trigonal Cd3ZnS4 (space group P3m1, No. 156) (-1.2% (0001) biaxial strain) was studied in Stillinger-Weber (force field), where its total energy per atom referenced to zero strain equals 3.190 meV per atom and its mean in-plane stress (negative in compression) equals -1.846 GPa.
Ir3NiSi8 (space group Pmmm) was studied in MACE-MPA-0 (machine-learned potential), where its bulk modulus B0 equals 178 GPa.
Within DFT (PBE), antiperovskite Gd3AlC is found to have a lattice constant a of 4.938 angstrom, a crystal density of 7.044 g cm⁻³, an average nearest-neighbor distance of 2.674 angstrom, a shortest C–neighbor distance in the first coordination shell of 2.469 angstrom and a longest C–X distance (X = first-shell neighbor) of 2.469 angstrom.
cubic CsSnBr3 (space group Pm-3m) was studied in GLLB-SC, where its CBM effective mass equals 0.16 mₑ.
monoclinic VPtSe4 (space group P2/m, No. 10) was studied in vdW-DF-cx, where its volume equals 21.0 Å³ per atom.
Within r2SCAN meta-GGA, InSnTe2 (space group P4/mmm) is found to have a lowest Γ-point phonon frequency excluding acoustic modes (imaginary reported as negative) of 35.14 cm-1.
tetragonal LuTaO4 (space group P-4m2, No. 115) (under 2.5 GPa pressure) was studied in DFT (PBEsol), where its lattice constant a equals 3.517 angstrom, its c-axis length equals 5.195 angstrom, its crystal density equals 10.85 g cm⁻³, its average nearest-neighbor distance equals 2.066 angstrom and its mean bond length between the Lu site and its 8 nearest neighbours equals 2.257 angstrom. Experimentally, LuTaO4 (phase not stated) at ambient pressure has a density of 9.75 g/cm³.
Within DFT (PBE), cubic Ti3Sb (space group Pm-3n, No. 223) ([110] axis strained uniaxially by -2%) is found to have a DOS near EF (about ±0.2 eV) of 1.669 states/eV per atom, a total energy per atom referenced to zero strain of 1.027 meV per atom and a stress along the uniaxial loading direction (positive for tension) of -1.232 GPa.